First-principles data

triclinic C16H10ZnN4O2 (P-1, No. 2), at 1 GPa | PET-OMAD-S+D3(BJ) (machine-learned potential) | volume 9.0 Å³/atom
triclinic Ga1 N4 Sc2 Y1 (P1, No. 1), P1 order with 54% unlike pairs | DFT-HSE06 | volume 11.7 Å³/atom